PBEsol run on BaNi3Zn2 [P6/mmm], Ga substituting for Zn, 25% Ga finished: density of states within about 0.4 eV of the Fermi energy = 0.499 states/eV per atom